First-principles data

| formula | space group | system | theory | result |
|---|---|---|---|---|
| neodymium platinum oxide NdPt2O4 | I4_1/a | - | r2SCAN+rVV10 | heat of formation -1.8 eV atom⁻¹ |
| TlIClF | P2_1/m | - | rev-vdW-DF2 | ρ 5.45 g/cm3 |
| calcium carbide CaC6 | P6_3/mmc | - | DFT-r2SCAN | heat of formation -0.1 eV atom⁻¹ |
| lithium magnesium borate | C2/c | - | DFT-r2SCAN | DOS effective mass of electrons mde 0.53 m_e; effective electron mass mn* in the direction of lowest mass 0.43 m_e; electron effective mass in the heaviest direction 0.60 m_e; vertical energy gap from the conduction band edge to the next band up 1.96 eV; valence-band DOS effective mass 5.46 m_e; mh* along the lightest direction 1.59 m_e |
| zinc tin sulfide ZnSnS2 | Pnma | gap: HSE06, wavelength: 589, thickness: 500 | DFT-r2SCAN | calculated Kane parameter Ep for the transition across the lowest direct bandgap 0.02 eV |
| cesium rubidium indium fluoride Cs2RbInF6 | Fm-3m | - | DFT-HSE06 | calculated electronic band gap 7.5 eV |
| Nb2Sb2S4F | R-3m | - | vdW-DF-cx | ρ 5.39 g/cm3; energy relative to the most stable decomposition products 89 meV atom⁻¹; total DOS at the Fermi energy 0.40 per eV per atom |
| RbPb2SbTe | R3m | - | r2SCAN with spin-orbit coupling | single-axis share of the spin texture at the conduction band minimum in r²SCAN 50 %; ΔE_valley (VBM, r2SCAN) 0.000 meV |
| Ti-Os compound Ti2Os | I4/mmm | - | isotropic Eliashberg theory in PBEsol | superconducting critical temperature Tc from the isotropic Eliashberg equations 0.7 K |
| barium zirconium niobium oxide Ba2ZrNb4O9 | P4/mmm | - | r2SCAN with the coupling to phonons | r2SCAN Sommerfeld coefficient 7.03 mJ/(mol K²) |
| Sr6MgH12Br2 | P-3 | - | DFT-r2SCAN | ρ 3.64 g/cm3; energy relative to the most stable decomposition products 7 meV atom⁻¹; cohesive energy Ec 2.93 eV atom⁻¹ |
| lanthanum germanide La4Ge3 | I-43d | - | DFT-r2SCAN | ρ 6.20 g/cm3; energy relative to the most stable decomposition products -51 meV atom⁻¹; cohesive energy Ec 4.88 eV atom⁻¹; total DOS at the Fermi energy 0.03 per eV per atom |
| CuAl2Te3I | Cm | - | DFT-r2SCAN | ε_elec from r2SCAN 6.83 |
| LiBi(IO3)4 | Cc | - | DFT-HSE06 | calculated electronic band gap 4.3 eV |
| Zr5P3Te4 | P-3m1 | - | r2SCAN+rVV10 | ωp (maximum over directions) 3.64 eV; largest minus smallest principal plasma frequency 2.91 eV |
| rubidium indium gallium phosphide RbIn2Ga2P2 | Immm | - | DFT-r2SCAN | mean atomic volume 27 Å³/atom |
| lithium yttrium palladium phosphide LiYPd2P2 | P6_3/mmc | - | DFT-PBEsol | magnetic moment per atom 0.0 μ_B/atom |
| Ac-Ir compound Ac3Ir | C2/m | - | DFT-PBEsol | coherence length ξ of the defect-free superconductor 263 nm; twice the first moment of the Eliashberg function α²F(ω) 28 meV²; clean-limit London penetration depth 99 nm; logarithmic average phonon frequency ω_log 5.3 meV |
| thallium barium bismuth sulfide TlBa2BiS4 | Cm | - | DFT-HSE06 | calculated electronic band gap 1.8 eV |
| Ba-In-Ga compound BaIn2Ga2 | I4/mmm | - | linear response in PBEsol | total EPC strength 0.25 |
| Li-Au-In-Sn compound Li4Au2InSn | P-4m2 | - | DFT-r2SCAN | ratio of the second-largest to the largest principal plasma energy 1 |
| La4Sb3 | I-43d | - | DFT-r2SCAN | magnetic moment per atom 0.0 μ_B/atom |
| Tl2PbS2 | P-3m1 | - | optB86b-vdW | mean atomic volume 29 Å³/atom |
| Ca4AsCl5 | R-3m | - | r2SCAN with independent particles and HSE06's gap, at long wavelengths | long-wavelength birefringence in the independent-particle approximation 0.012; n(0) (IPA) 1.91 |